DFT results

* low-density amorphous InGaZnO4 (4.75 g/cm³), Ga atom (bonded to 4 O at 1.77 to 1.88 Å), defect-free, quenched sample 7: DFT (r2SCAN) (remark: such values missed their lab check; a learned potential made the glass) ⁷¹Ga NMR quadrupolar coupling parameter C_Q -22.4 MHz, electric-field-gradient (EFG) asymmetry η 0.87
* non-crystalline Ga2O3, Ga atom (bonded to 4 O at 1.80 to 1.89 Å) (the higher in coupling of 2 such), defect-free, quenched sample 3: r2SCAN with semicore states (remark: such values missed their lab check; a learned potential made the glass) ⁷¹Ga NMR quadrupolar coupling parameter C_Q 26.6 MHz
* amorphous 1:3:2 indium-gallium-zinc oxide, Ga atom (bonded to 4 O at 1.82 to 1.90 Å), defect-free, quenched sample 5: DFT (r2SCAN) (remark: such values missed their lab check; a learned potential made the glass) ⁷¹Ga NMR quadrupolar coupling parameter C_Q 16.5 MHz, electric-field-gradient (EFG) asymmetry η 0.86
* amorphous 3:1:2 indium-gallium-zinc oxide, Ga atom (bonded to 4 O; 2.89 Å from the defect) at an O vacancy (charge +2; the missing O was bonded to 1 In, 1 Ga and 2 Zn; nearest metals Zn at 2.3 Å, In at 2.7 Å, Zn at 2.7 Å, Ga at 2.9 Å and Ga at 3.3 Å): LAK on r2SCAN geometries (remark: such values missed their lab check; a learned potential made the glass) ⁷¹Ga NMR quadrupolar coupling parameter C_Q 19.2 MHz